First-principles data

NiPd4Mn4 (I4/mmm, No. 139) was studied in MACE-MPA-0 (machine-learned potential) (remark: without LO-TO splitting), where its top zone-centre optical mode equals 210 cm-1.
MgPdO3 (P63/mmc) was studied in MACE-MPA-0 (machine-learned potential) (remark: without LO-TO splitting), where its top zone-centre optical mode equals 675 cm-1.
GaSeS (P1, No. 1) was studied in PBEsol (remark: without LO-TO splitting), where its top zone-centre optical mode equals 376 cm-1.
Within SevenNet-0 (machine-learned potential), Rh3PtAl4 (Pmmm) (remark: doubtful: it relaxed to a cell whose proportions differ from the given one's by over 8%; without LO-TO splitting) is found to have a top zone-centre optical mode of 318 cm-1.
Within PET-OMAD-S (machine-learned potential), TiAu6In (C2/m) (remark: without LO-TO splitting) is found to have a top zone-centre optical mode of 199 cm-1.
ordered In0.5Al0.5P0.5Sb0.5 (P-4m2, No. 115) was studied in PBEsol (remark: without LO-TO splitting), where its top zone-centre optical mode equals 370 cm-1.
Within SevenNet-0 (machine-learned potential), Ni2PdPt2Co3 (Pmmm, No. 47) (remark: without LO-TO splitting) is found to have a top zone-centre optical mode of 229 cm-1.
Within MACE-MPA-0 (machine-learned potential), CdIn6Eu2 (P-3m1, No. 164) (remark: without LO-TO splitting) is found to have a top zone-centre optical mode of 143 cm-1.
W4MoN5 (P-6m2) was studied in PET-OMat-S (machine-learned potential) (remark: without LO-TO splitting), where its top zone-centre optical mode equals 465 cm-1.
Within SevenNet-0 (machine-learned potential), Al4CuRu2 (R-3m, No. 166) (remark: without LO-TO splitting) is found to have a top zone-centre optical mode of 317 cm-1.
Zn2Ag5 (I4/mmm, No. 139) was studied in MACE-MPA-0 (machine-learned potential) (remark: without LO-TO splitting), where its top zone-centre optical mode equals 142 cm-1.
RaMoF6 (R-3m) was studied in PBEsol (remark: without LO-TO splitting), where its top zone-centre optical mode equals 602 cm-1.